Calculated properties

At the HISS level, the molecular O2 interstitial defect in amorphous InZnO (In/Zn = 2/1) (at a site beside a void where it rests at charge 0 as a triplet O2 molecule, with O bonded to Zn at 2.20 Å, and O bonded to Zn at 2.22 Å) (remark: a learned potential made the glass; not checked against measurements, and a related check on crystals missed; one site in one model; includes a lasting rearrangement of the glass) shows an effective correlation energy U of 0.15 eV.